crystal & symmetry & method & electronic density of states at the Fermi level N(E_F) [per eV per atom] \\
\hline
TlCuMnTeSe2 & P21/m & r2SCAN & 0.36 \\
La7Ir5 & C2/m, monoclinic & r2SCAN & 0.60 \\
Ti2Zn2Sn & Cmmm, orthorhombic & r2SCAN & 0.40 \\
Ba2Ag4Sn3Sb & P-4m2, tetragonal & r2SCAN & 0.49 \\
Fe4Ni2GeSi & P-4m2, tetragonal & r2SCAN & 0.43 \\
Sc2MgAu6 & C2/m & r2SCAN & 0.44 \\
YNiGe2 & Cmcm, orthorhombic & r2SCAN & 0.40 \\
CaAg2Sb2 & Cmcm, orthorhombic & r2SCAN & 0.37 \\
NiRh5Ir6 & Immm, orthorhombic & r2SCAN & 1.13 \\
BaMg7Zn5 & Imm2, orthorhombic & r2SCAN & 0.34 \\
Hf3CoRh2 & P4/mmm & r2SCAN & 0.60 \\
LaPtAg & Pnma, orthorhombic & r2SCAN & 0.44 \\
PuSb & P4/mmm & r2SCAN+rVV10 & 0.78 \\
Nb2Ru & P-3m1, trigonal & r2SCAN & 0.42 \\
Ti5Mn4Al & P4/mmm, tetragonal & r2SCAN & 0.67 \\
PuAuAs2 & P4/nmm, tetragonal & r2SCAN & 0.30 \\
Ba8Sn2Ge & C2/m, monoclinic & r2SCAN & 0.41 \\
Y5Sn3C & P6_3/mcm, hexagonal & r2SCAN & 0.66 \\
WMo3 & Pm-3n, cubic & r2SCAN & 0.45 \\
ScMg2In5 & I4/mmm, tetragonal & r2SCAN & 0.44 \\
HfZrRh & Cmcm, orthorhombic & r2SCAN & 0.69 \\
La2ZnIn3 & Fmmm, orthorhombic & r2SCAN & 0.62 \\
VCo15Ni4 & P4/mmm & r2SCAN & 0.85 \\
SrLa2Zn3 & P4/mmm, tetragonal & r2SCAN & 0.72 \\